{"compound": "As replacing Si at the coincidence heterointerface of the tetragonal polymorph of MoSi2, (110) face, and the Ti-terminated (111) face of TiN", "system": "0.71 nm² of interface per solute atom, surface cell ratio 4:9, relative rotation 0.1°, residual TiN strain 0.9% / 0.6%", "method": "RPBE", "remark": "the same calculation in r2SCAN missed its lab check; an idealized interface, with no sites tried inside the TiN; the conductor would break within itself first", "Rice-Wang change in the work of separation per solute atom (negative if embrittling) (solute on the TiN fracture surface) [eV]": -1.62}
{"compound": "interstitial nitrogen at the coincidence interface joining Si-terminated NiSi2(111) and Ta-terminated WC-type TaN(0001)", "system": "0.88 nm² of interface per solute atom, surface cell ratio 7:12, relative rotation 10.9°, residual TaN strain -1% / -1%", "method": "r²SCAN", "remark": "this method missed its lab check; an idealized interface, with no sites tried inside the TaN; the host has moments that may be an artifact; the conductor would break within itself first", "Rice-Wang change in the work of separation per solute atom (negative if embrittling) (solute on the NiSi2 fracture surface) [eV]": 1.61, "change in the work of separation per area (solute on the NiSi2 fracture surface) [J/m²]": 0.29}
{"compound": "W substituting for Si at the (011) twin boundary in C54 TiSi2", "system": "one solute atom per 1.13 nm², with a the shortest axis and c the longest", "method": "RPBE", "remark": "not checked against measurements", "Rice-Wang change in the work of separation per solute atom (negative if embrittling) (solute at its most stable site on either fracture surface) [eV]": -0.59}
{"compound": "grain-boundary Co in bcc W, S3 (111)[1-10] symmetric tilt boundary", "system": "area per solute atom of 0.70 nm²", "method": "RPBE", "remark": "only its sign in r2SCAN was checked against measurements", "Rice-Wang change in the work of separation per solute atom (negative if embrittling) (solute left where the cleavage finds it) [eV]": 0.34}
{"compound": "S substituting for Co at the Σ9 (221)[1-10] symmetric tilt grain boundary in fluorite CoSi2", "system": "area per solute atom of 1.27 nm²", "method": "RPBE", "remark": "not checked against measurements", "Rice-Wang change in the work of separation per solute atom (negative if embrittling) (solute left where the cleavage finds it) [eV]": -2.20}
{"compound": "Zr at the Σ17 (530)[001] symmetric tilt grain boundary in bcc Mo", "system": "one solute atom per 0.87 nm²", "method": "PBEsol", "remark": "only its sign in r2SCAN was checked against measurements", "Rice-Wang change in the work of separation per solute atom (negative if embrittling) (solute left where the cleavage finds it) [eV]": -0.21}
{"compound": "Zn-for-Ni substitution at the Σ5 (310)[001] symmetric tilt grain boundary in NiAl of CsCl type", "system": "area per solute atom of 0.78 nm²", "method": "r²SCAN", "remark": "not checked against measurements; the host has moments that may be an artifact", "Rice-Wang change in the work of separation per solute atom (negative if embrittling) (solute at its most stable site on either fracture surface) [eV]": -1.10, "change in the work of separation per area (solute at its most stable site on either fracture surface) [J/m²]": -0.23, "free-surface segregation energy from a substitutional site in bulk NiAl (negative if bound) (solute at its most stable site on either fracture surface) [eV]": -1.75}
{"compound": "Ag at the coincidence interface of Cu(111) with Ta-terminated trigonal Ta2N(0001)", "system": "one solute atom per 0.72 nm², matched at 13:9 surface cells, rotated by 13.9°, Ta2N strained by -1.2% and -1.2%", "method": "r²SCAN", "remark": "this method missed its lab check; an idealized interface, with no sites tried inside the Ta2N; the conductor would break within itself first", "Rice-Wang change in the work of separation per solute atom (negative if embrittling) (solute on the Ta2N fracture surface) [eV]": -0.59, "change in the work of separation per area (solute on the Ta2N fracture surface) [J/m²]": -0.13}
{"compound": "C_i at the (110) twin boundary in MnP-type NiSi", "system": "area per solute atom of 0.68 nm²", "method": "RPBE", "remark": "not checked against measurements; the fracture surfaces are metastable", "Rice-Wang change in the work of separation per solute atom (negative if embrittling) (solute at its most stable site on either fracture surface) [eV]": -0.93}
{"compound": "interfacial W in the Rh(111)/N-TiN(111) coincidence interface (N-terminated TiN)", "system": "1.00 nm² of interface per solute atom, surface cell ratio 16:13, relative rotation 13.9°, residual TiN strain -0.4% / -0.4%", "method": "PBEsol", "remark": "the same calculation in r2SCAN missed its lab check; an idealized interface, with no sites tried inside the TiN", "Rice-Wang change in the work of separation per solute atom (negative if embrittling) (solute on the TiN fracture surface) [eV]": 0.43}
{"compound": "interstitial H at the coincidence interface of B20 CoSi(001) with Ru(0001)", "system": "solute coverage 1 atom per 0.96 nm², 5:15 coincidence cell, 11.6° rotation, Ru strained 2.5% and -1.4%", "method": "r²SCAN", "remark": "this method missed its lab check; an idealized interface, with no sites tried inside the Ru; the host has moments that may be an artifact; the interface was relaxed in a higher electronic state; the conductor would break within itself first", "Rice-Wang change in the work of separation per solute atom (negative if embrittling) (solute on the Ru fracture surface) [eV]": -0.78, "change in the work of separation per area (solute on the Ru fracture surface) [J/m²]": -0.13}
{"compound": "nickel substituted for aluminum at the (101)[010] symmetrical tilt grain boundary in theta-CuAl2", "system": "area per solute atom of 0.92 nm²", "method": "r²SCAN", "remark": "not checked against measurements; a lower structure of the clean boundary exists", "Rice-Wang change in the work of separation per solute atom (negative if embrittling) (solute left where the cleavage finds it) [eV]": 0.81, "change in the work of separation per area (solute left where the cleavage finds it) [J/m²]": 0.14, "free-surface segregation energy from a substitutional site in bulk CuAl2 (negative if bound) (solute left where the cleavage finds it) [eV]": -0.04}
{"compound": "Si-segregated Cu(111)/3C-SiC(-1-1-1) coincidence interface, C-terminated", "system": "0.72 nm² of interface per solute atom, surface cell ratio 13:9, relative rotation 13.9°, residual SiC strain -1.4% / -1.4%", "method": "PBEsol", "remark": "the same calculation in r2SCAN missed its lab check; an idealized interface, with no sites tried inside the SiC; includes a transfer of charge that parted faces wouldn't have", "Rice-Wang change in the work of separation per solute atom (negative if embrittling) (solute on the SiC fracture surface) [eV]": -1.28}
{"compound": "S substituting for Ni at the symmetric Σ3 [1-10] tilt grain boundary with (111) boundary plane in fluorite NiSi2", "system": "area per solute atom of 0.88 nm²", "method": "RPBE", "remark": "not checked against measurements", "Rice-Wang change in the work of separation per solute atom (negative if embrittling) (solute at its most stable site on either fracture surface) [eV]": -1.07}
{"compound": "N at the coincidence interface of Rh(111) with Ta-terminated WC-type TaN(0001)", "system": "one solute atom per 1.00 nm², matched at 16:13 surface cells, rotated by 13.9°, TaN strained by 1.5% and 1.5%", "method": "RPBE", "remark": "the same calculation in r2SCAN missed its lab check; an idealized interface, with no sites tried inside the TaN; the conductor would break within itself first", "Rice-Wang change in the work of separation per solute atom (negative if embrittling) (solute on the Rh fracture surface) [eV]": -0.09}
{"compound": "P at the Σ3 (112)[1-10] symmetric tilt grain boundary in fcc Cu", "system": "one solute atom per 0.63 nm²", "method": "r²SCAN", "remark": "only its sign was checked against measurements", "Rice-Wang change in the work of separation per solute atom (negative if embrittling) (solute at its most stable site on either fracture surface) [eV]": -1.01, "change in the work of separation per area (solute at its most stable site on either fracture surface) [J/m²]": -0.26}
{"compound": "Al3Sc (L12, Cu3Au structure type), Σ5 (310)[001] symmetric tilt GB, Cu on Al site", "system": "area per solute atom of 1.06 nm²", "method": "r²SCAN", "remark": "not checked against measurements", "Rice-Wang change in the work of separation per solute atom (negative if embrittling) (solute at its most stable site on either fracture surface) [eV]": 0.38, "change in the work of separation per area (solute at its most stable site on either fracture surface) [J/m²]": 0.06, "free-surface segregation energy from a substitutional site in bulk Al3Sc (negative if bound) (solute at its most stable site on either fracture surface) [eV]": -0.33}
{"compound": "S_Si at the CoSi2(111)/Ti(0001) coincidence interface (Si-terminated CoSi2)", "system": "solute coverage 1 atom per 0.86 nm², 7:12 coincidence cell, 10.9° rotation, Ti strained -2.2% and -2.2%", "method": "r²SCAN", "remark": "this method missed its lab check; an idealized interface, with no sites tried inside the Ti; the partner has distorted; the fracture surfaces are metastable; the host has moments that may be an artifact; the interface was relaxed in a higher electronic state; the conductor would break within itself first", "Rice-Wang change in the work of separation per solute atom (negative if embrittling) (solute on the Ti fracture surface) [eV]": -1.22, "change in the work of separation per area (solute on the Ti fracture surface) [J/m²]": -0.23}
{"compound": "Cr segregant at the coincidence interface between Cu(111) and β-Si3N4(0001)", "system": "0.50 nm² of interface per solute atom, surface cell ratio 9:1, relative rotation 0°, residual Si3N4 strain -0.3% / -0.3%", "method": "r²SCAN", "remark": "this method missed its lab check; an idealized interface, with no sites tried inside the Si3N4; the conductor would break within itself first; the fracture surfaces are metastable", "Rice-Wang change in the work of separation per solute atom (negative if embrittling) (solute on the Cu fracture surface) [eV]": 0.41, "change in the work of separation per area (solute on the Cu fracture surface) [J/m²]": 0.13}
{"compound": "B substituting for Si at the coincidence interface of Si-terminated CoSi2(111) with N-terminated WC-type TaN(0001)", "system": "one solute atom per 0.86 nm², matched at 7:12 surface cells, rotated by 10.9°, TaN strained by -2.2% and -2.2%", "method": "PBEsol", "remark": "the same calculation in r2SCAN missed its lab check; an idealized interface, with no sites tried inside the TaN; a lower structure may exist; the clean interface may be only metastable; the conductor would break within itself first; the fracture surfaces are metastable", "Rice-Wang change in the work of separation per solute atom (negative if embrittling) (solute on the TaN fracture surface) [eV]": -1.10}
{"compound": "Ru at the Σ11 (113)[1-10] symmetric tilt grain boundary of fcc Rh", "system": "area per solute atom of 0.84 nm²", "method": "r²SCAN", "remark": "only its sign was checked against measurements", "Rice-Wang change in the work of separation per solute atom (negative if embrittling) (solute at its most stable site on either fracture surface) [eV]": 0.00, "change in the work of separation per area (solute at its most stable site on either fracture surface) [J/m²]": 0.00}
{"compound": "Si at the coincidence interface of Mo(110) with Si-terminated 3C-SiC(111)", "system": "one solute atom per 0.84 nm², matched at 6:5 surface cells, rotated by 19.5°, SiC strained by 2.3% and 0.2%", "method": "PBEsol", "remark": "the same calculation in r2SCAN missed its lab check; an idealized interface, with no sites tried inside the SiC", "Rice-Wang change in the work of separation per solute atom (negative if embrittling) (solute on the Mo fracture surface) [eV]": -0.98}
{"compound": "Mo at the CSL interface of Ru(0001) with two graphene layers", "system": "0.82 nm² per solute atom, 13:16 coincidence of surface unit cells, 13.9° in-plane rotation, strain in graphene of -1% and -1%", "method": "r2SCAN+rVV10", "remark": "the same calculation in r2SCAN missed its lab check; an idealized interface, with no sites tried inside the graphene", "Rice-Wang change in the work of separation per solute atom (negative if embrittling) (solute on the graphene fracture surface) [eV]": 7.07, "change in the work of separation per area (solute on the graphene fracture surface) [J/m²]": 1.38}
{"compound": "H in an interstitial site at the coincidence boundary between TiSi2(001) (C54 phase) and TiN(111) (Ti-terminated)", "system": "1.38 nm² per solute atom, 7:19 coincidence of surface unit cells, 4.2° in-plane rotation, strain in TiN of -3.1% and -3.6%, a-axis shortest and c-axis longest", "method": "RPBE", "remark": "the same calculation in r2SCAN missed its lab check; an idealized interface, with no sites tried inside the TiN; the host has moments that may be an artifact; the interface was relaxed in a higher electronic state; the conductor would break within itself first", "Rice-Wang change in the work of separation per solute atom (negative if embrittling) (solute on the TiN fracture surface) [eV]": -0.80}